DFT results

We ran r2SCAN meta-GGA on the (101) face of tetragonal Ti₄CoAg [#123] (slab thickness = 11.3 Å) and found that its E_vac − EF is 3.37 eV.
When Nb-site Li (LiNb) (7-fold site) in tetragonal Nb₅Se₄ [#87] (site fraction 1/15) is calculated with r²SCAN+D3(BJ)-ATM, the density of states within about 0.4 eV of the Fermi energy is 0.431 states/eV per atom.
We ran SCAN on the (11-20) face of rhombohedral Mg₂SeTe [#166] (slab thickness = 12.1 Å) (remark: doubtful: it includes the strain energy of another functional's geometry) and found that its surface energy is 0.59 J/m^2.
When Ge-site Ga (GaGe) in cubic Cr₃Ge [#223] (site fraction 1/8) is calculated with HSE06 hybrid DFT, the density of states within about 0.4 eV of the Fermi energy is 0.542 states/eV per atom.
We ran r2SCAN meta-GGA on the (110) face of tetragonal VMo₄Ir₅ [#123] (slab thickness = 7.7 Å) and found that its density of states within about 0.2 eV of the Fermi energy is 0.986 states/eV per atom.
When Ta substituting for Cu in delafossite ScCuO2 [R-3m] (1 in 7) is calculated with DFT (PBEsol), the substitution energy E_sub is 0.97 eV.
When Hf substituting for Ta (4-fold site) in Ta5B2Ge [Fmmm] (1 in 20) is calculated with r2SCAN meta-GGA, the substitution energy E_sub is 0.99 eV.
We ran ωB97X on Bi-site Sn (SnBi) in monoclinic BiTeO₃I [#14] (site fraction 1/4) (remark: doubtful) and found that its calculated largest energy gap near the Fermi level is 5.312 eV.